[GGA-PBE] Sc₄InAlGa₂N₈ (space group P2/m) (remark: doubtful: it includes the strain energy of another functional's geometry): energy of mixing from Sc4InAl3N8 and Sc4InGa3N8 in the P2/m structure = 2.575 meV/atom
[r²SCAN] Sc₄InAl₂GaN₈ (space group P2/m) (remark: doubtful: the cell and its end members may not have kept one structure): energy of mixing from Sc4InAl3N8 and Sc4InGa3N8 in the P2/m structure = 0.788 meV/atom